Calculated properties

We ran DFT (r2SCAN) on NaLi3Au4Br8 in R-3m (ε_biax = +1.2% in the (0001) plane) and found that its average volume per atom is 28.2 Å³/atom.